PET-OMat-S (machine-learned potential) run on HfNiGe (space group F-43m), -3.6% biaxial strain in the (001) plane finished: mean κ_lat (T = 300 K) = 18.23 W/m·K, κ_L (⊥ c, 300 K) = 19.28 W/m·K, c-axis lattice thermal conductivity at 300 K = 16.12 W/m·K, directionally averaged lattice thermal conductivity at 300 K without isotope scattering = 18.97 W/m·K
PET-OMAD-S (machine-learned potential) run on 3C-SiC (space group F-43m, no. 216), shear strain of +5.4% between the [001] and [110] directions finished: mean κ_lat (T = 300 K) = 453.4 W/m·K, directionally averaged lattice thermal conductivity at 300 K without isotope scattering = 528.3 W/m·K [lab value: unstrained SiC (β, F-43m): thermal conductivity = 4.9 W/(cm K)]
PET-OMat-S (machine-learned potential) run on ZnO finished: mean κ_lat (T = 300 K) = 47.31 W/m·K, κ_L (⊥ c, 300 K) = 43.79 W/m·K, c-axis lattice thermal conductivity at 300 K = 54.34 W/m·K, directionally averaged lattice thermal conductivity at 300 K without isotope scattering = 51.87 W/m·K [lab value: thermal conductivity = 60 W/(m K) (ceramic, 298 K, 0.5% porosity), thermal conductivity = 60 W/(m K) (wurtzite, in the basal plane), thermal conductivity = 54 W/(m K) (single crystal, along c, 300 K)]
PET-MAD-S 1.6 (machine-learned potential) run on spinel MgAl2S4 finished: mean κ_lat (T = 300 K) = 9.766 W/m·K, directionally averaged lattice thermal conductivity at 300 K without isotope scattering = 9.845 W/m·K
PET-OMAD-S (machine-learned potential) run on normal spinel Mg2TiO4 finished: mean κ_lat (T = 300 K) = 27.25 W/m·K, directionally averaged lattice thermal conductivity at 300 K without isotope scattering = 27.89 W/m·K
PET-MAD-S 1.6 (machine-learned potential) run on B1 SrS finished: mean κ_lat (T = 300 K) = 14.29 W/m·K, directionally averaged lattice thermal conductivity at 300 K without isotope scattering = 14.39 W/m·K
PET-OMAD-S (machine-learned potential) run on tetragonal LiBSiO4 (space group I-4, no. 82), +1.6% equibiaxial strain in (001) finished: mean κ_lat (T = 300 K) = 16.33 W/m·K, κ_L (⊥ c, 300 K) = 17.64 W/m·K, c-axis lattice thermal conductivity at 300 K = 13.73 W/m·K, directionally averaged lattice thermal conductivity at 300 K without isotope scattering = 16.60 W/m·K
DFT (PBEsol) run on zinc-blende AlP finished: mean κ_lat (T = 300 K) = 85.19 W/m·K, directionally averaged lattice thermal conductivity at 300 K without isotope scattering = 85.19 W/m·K [lab value: thermal conductivity = 0.9 W/(cm K) (zincblende)]